Formula; Space group; Case; Functional; Remark; Result
Sc2ZrGa2; P4/mbm, no. 127; Ga-site Zn, 1 in 12; HSE06; -; density of states within about 0.4 eV of the Fermi level 0.798 states/eV per atom
Sc2TiRh5B2; P4/mbm, no. 127; B-site P, 1 in 8; HISS; -; density of states within about 0.4 eV of the Fermi level 0.182 states/eV per atom
Fe3Ni5; Cmmm; -; PBEsol; -; "density of states within about 0.4 eV of the Fermi level 0.879 states/eV per atom; spin polarisation near the Fermi level -49.96 %; largest spin moment on one atom 2.694 μB; magnetocrystalline anisotropy (positive for an easy axis) -0.006 meV/atom; magnetocrystalline anisotropy per volume (positive for an easy axis) -0.094 MJ/m³; orbital moment of the most magnetic element 0.048 μB"
MnAu5Al; P4/mmm; Co substituting for Mn, 1 in 4; r2SCAN; doubtful: the run may have ended in a false, metastable or unconverged electronic or spin state; "density of states within about 0.4 eV of the Fermi level 0.325 states/eV per atom; spin polarisation near the Fermi level 7.57 %; net spin moment of the cell 2.385 μB"